Simulation summary

Crystal & Theory & Remark & Reaction free energy ΔG(T = 200 °C, p$_{i}$ = 1 bar for each gas) [eV] & Reaction free energy ΔG(T = 300 °C, p$_{i}$ = 1 bar for each gas) [eV] & Reaction free energy ΔG(T = 400 °C, p$_{i}$ = 1 bar for each gas) [eV] \\
\hline
reaction 1/2 [RuF5]2(g) + 5/2 N2H4(g) → Ru(s) + 5/2 NHNH(g) + 5 HF(g) & optB88-vdW//rev-vdW-DF2 & this method missed its lab check, putting depositions too far uphill & -3.30 & -3.94 & -4.58 \\
reaction 4 Al(C2H5)3(g) + TiCl4(g) → Ti(s) + 4 Al(C2H5)2Cl(g) + 4 C2H4(g) + 2 H2(g) & r2SCAN+rVV10//rev-vdW-DF2 & this method missed its lab check, putting depositions too far uphill & 0.34 & -0.32 & -0.98 \\